First-principles data

DFT-PBEsol run on zinc at the Σ9 (221)[1-10] symmetric tilt grain boundary in fcc rhodium, 0.87 nm² per solute atom (remark: only its sign in r2SCAN was checked against measurements) finished: free-surface minus interface segregation energy per solute atom (Rice-Wang, negative = embrittling), with the most stable site on either fracture surface = -0.82 eV